First-principles data

| compound | symmetry | system | method | remark | result |
|---|---|---|---|---|---|
| tetragonal AuSiP2 | P-4m2 | - | PET-OMat-S (machine-learned potential) | - | K_0 92 GPa |
| rhombohedral CaSb2SnO6 | R3 | - | DFT (r2SCAN) | - | E_f -1.86 eV atom⁻¹ |
| Cr3Si-type Nb3Pt | - | - | PET-OMAD-S (machine-learned potential) | - | K_0 198 GPa |
| rhombohedral Li2Hg2PSb | R3m | under uniaxial strain of -1.5% in the [1-100] direction, other dimensions fixed | PET-MAD-S 1.6 (machine-learned potential) | - | E(ε) − E(0) 1.112 meV atom⁻¹; axial stress under uniaxial loading (tensile positive) -1.123 GPa |
| trigonal TiCo5S6 | P-31m | - | DFT (PBEsol) | - | v_t (polycrystal) 2.656 km/s; θ_D^el 385.8 K |
| tetragonal Al2SnS | I-42d | - | PET-MAD-S 1.6 (machine-learned potential) | - | lowest optical-branch frequency at the BZ center (negative for an imaginary mode) 51.66 1/cm; Tr(κ_L)/3 at room temperature 3.721 W/(m·K); lattice thermal conductivity perpendicular to the c axis at room temperature 3.998 W/(m·K); lattice thermal conductivity in the c direction at room temperature 3.167 W/(m·K); mean κ_lat of the monoisotopic crystal at room temperature 3.786 W/(m·K) |
| orthorhombic In4Ga2P3As3 | Pmm2 | in the unit cell of In4Ga2P3Sb3 | DFT (r2SCAN) | - | ⟨d_NN⟩ 2.609 Å; average of the 4 shortest interatomic distances from the As site 2.667 Å |
| Rb2AgNbO4 | I-42m | - | DFT (r2SCAN) | without LO-TO splitting | maximum zone-center phonon frequency (no LO-TO splitting) 803 1/cm |
| MgB2GeO6 | R-3 | +4.5% biaxial strain in the (11-20) plane, other dimensions held | DFT (PBEsol) | - | E(ε) − E(0) 35.49 meV atom⁻¹; mean in-plane stress (negative in compression) 12.79 GPa |
| orthorhombic Ti2LiAl3 | Cmmm | in the unit cell of Ti2ZnAl3 | DFT (r2SCAN) | - | density of electronic states g(E) within roughly 0.2 eV on either side of the Fermi level 0.480 states/eV per atom; free-carrier plasma energy averaged over all directions 3.438 eV; bulk resistivity × MFP, directional mean 17.21 10⁻¹⁶ Ω m² |
| Ni4InAl3 | P4/mmm | - | HISS | - | calculated band-gap energy 0.00 eV |
| rhombohedral CsIrS2 | R-3m | - | SevenNet-l3i5 (machine-learned potential) | - | cell volume per atom 23.1 Å³/atom |
| tetragonal Zr3Sc3Ru2Rh4 | I4/mmm | - | TM | - | calculated band-gap energy 0.00 eV |
| AuC2N3 | Cmcm | - | rVV10 | without LO-TO splitting | maximum zone-center phonon frequency (no LO-TO splitting) 2349 1/cm |
| cubic ZrTiZn4 | F-43m | (001)-plane biaxial strain: +2.25%, cell clamped out of plane | DFT (PBEsol) | without LO-TO splitting | maximum zone-center phonon frequency (no LO-TO splitting) 278 1/cm |
| trigonal CaSr5As4 | P-3m1 | - | DFT (PBEsol) | - | single-crystal elastic constant C13 29.32 GPa; single-crystal elastic constant C33 36.50 GPa; single-crystal elastic constant C44 28.55 GPa; ν_H 0.305; longitudinal sound speed in the polycrystalline material 3.755 km/s; v_t (polycrystal) 1.990 km/s |
| orthorhombic NaLi2Zr3Rh3Sn3 | Imm2 | - | hybrid DFT (HSE06) | - | ρ_calc 7.961 g/cm3; ⟨d_NN⟩ 2.772 Å; a-axis lattice constant 4.574 Å; lattice constant b 13.72 Å; cell length c 6.482 Å; average distance d_avg from Li to the 8 nearest atoms 2.787 Å |
| CaF2-type PtAl2 | - | uniaxial [111] strain of +1.2% | DFT (PBEsol) | - | density of electronic states g(E) within roughly 0.2 eV on either side of the Fermi level 0.395 states/eV per atom; mean Fermi velocity ⟨v_F⟩ 9.884 10⁵ m/s; E(ε) − E(0) 1.081 meV atom⁻¹; axial stress under uniaxial loading (tensile positive) 1.643 GPa |
| MnBeZn2O4 | I-42m | - | MS0 | - | calculated band-gap energy 0.48 eV |
| orthorhombic Na2GaI3 | Immm | - | DFT (r2SCAN) | without LO-TO splitting | maximum zone-center phonon frequency (no LO-TO splitting) 136 1/cm |
| monoclinic Te4AsP3Se2 | Cm | - | PET-OMAD-S+D3(BJ) (machine-learned potential) | doubtful: the cell and its end members may not have kept one structure | ΔE_mix vs. R-3m Te2As2Se and R-3m Te2P2Se 6.758 meV atom⁻¹ |
| cubic Rb2SnH6 | Fm-3m | in the unit cell of K2SnH6 | DFT (r2SCAN) | - | ⟨d_NN⟩ 2.094 Å; average of the 12 shortest interatomic distances from the Rb site 2.911 Å |
| trigonal CaBePH | P3m1 | - | DFT (LDA) | - | calculated band-gap energy 0.84 eV |
| Sc2PdCu | P4/mmm | - | DFT (PBEsol) | without LO-TO splitting | maximum zone-center phonon frequency (no LO-TO splitting) 274 1/cm |
| orthorhombic YGa2AlN4 | Pmm2 | in the unit cell of ScGa2AlN4 | r²SCAN+D3(BJ) | - | low-frequency dielectric constant 10.4 |
| rhombohedral Sb2S3 | R-3m | - | r²SCAN+D3(BJ) | - | lowest optical-branch frequency at the BZ center (negative for an imaginary mode) 51.19 1/cm |
| CaSi3Ge | Fmm2 | - | DFT (PBEsol) | - | lowest optical-branch frequency at the BZ center (negative for an imaginary mode) 89.79 1/cm |
| tetragonal Fr2ZnF4 | I4/mmm | - | hybrid DFT (HSE06) | - | calculated band-gap energy 6.31 eV |
| tetragonal YCo2Sn | I4/mmm | in the unit cell of YRh2Sn | hybrid DFT (HSE06) | - | magnetic moment 0.81 Bohr magnetons per atom |
| orthorhombic HfPb3O8 | Immm | - | PBEsol0 | - | cell volume per atom 13.2 Å³/atom |
| monoclinic AgGaSeTe | Cc | - | DFT (PBEsol) | - | K_0 54 GPa |
| NaAu2AlF6 | R-3 | - | DFT (r2SCAN) | - | cell volume per atom 12.8 Å³/atom |